Computed values

ordered Mg0.2Cd0.6Hg0.2Te (#160) | r²SCAN | volume 35.0 Å³ per atom